Calculated properties

compound; symmetry; case; method; remark; conduction-band effective mass [m_e]
cubic Cs2CdGeCl6; #225; -; PBEsol; -; 0.30
orthorhombic BeMg3Se2Te2; #25; -; r²SCAN; -; 0.24
monoclinic Ba2La2O5 (barium lanthanum oxide); #12; -; r²SCAN; -; 0.82
hexagonal NaAlAsH; #186; -; PBEsol+D3(BJ)-ATM; -; 0.31
tetragonal Sc2InAl2N5 (scandium indium aluminum nitride); #107; -; PBEsol; -; 0.26
tetragonal RbNaCdSnS4; #82; -; MS0; -; 0.33
rhombohedral La2InGaO6 (lanthanum indium gallium oxide); #148; -; WC; -; 0.50
trigonal SrZn2P2 (strontium zinc phosphide); #164; at 12 GPa; r²SCAN; -; 0.34
orthorhombic MgGeO3 (magnesium metagermanate); #51; -; HLE16; -; 0.46
orthorhombic ZnPb4SSe4; #44; -; r²SCAN; -; 0.24
rhombohedral As2S2Se; #166; -; SG4; -; 0.17
cubic Ba3CaSe4 (barium calcium selenide); #221; -; GLLB-SC; -; 0.43
monoclinic MgZn3Se2Te2; #8; -; PBEsol; -; 0.13
HfTi2PtS8; C2/m; -; MVS; -; 0.48
AlB2P2As; I-4m2; -; PBEsol; doubtful; 0.38
rhombohedral InBAl3N5; #160; -; PBEsol; -; 0.33
triclinic NiSe6Br2; #2; -; SG4; doubtful; 0.90
SrCdOSe; P63mc; -; PBEsol+D3; -; 0.17
tetragonal Al5P4As; #82; -; LDA; doubtful; 0.31
triclinic Cs2S2O5; #1; -; r²SCAN; doubtful; 3.06
tetragonal Ba3Ga2O6 (barium gallium oxide); #139; -; PBEsol; -; 0.34
rhombohedral Mg2Sc3AlO8 (magnesium scandium aluminum oxide); #166; -; r²SCAN; -; 1.05
Zn4SSe2Te; Pmm2; -; HISS; -; 0.16
rhombohedral RbBrCl2; #166; -; LDA; -; 0.80
triclinic PdO2F2; #2; -; r²SCAN+rVV10; -; 2.10
triclinic Ag2AlBTe3Se; #1; -; r²SCAN; -; 0.15
orthorhombic AlVO4 (aluminium orthovanadate); #63; -; r²SCAN; doubtful; 2.39
CdZn3SeTe3; Amm2; -; PBEsol; -; 0.08
Rb3Br2Cl; Cmcm; -; TASK; -; 0.44
trigonal Ba2Al2Se5 (barium aluminum selenide); #164; -; LDA; -; 0.47
monoclinic Li5AlO4 (pentalithium aluminate); #10; -; MS-PBEl; -; 0.57
orthorhombic Cd2HgZnSe4 (cadmium mercury zinc selenide); #38; -; HSE06; -; 0.09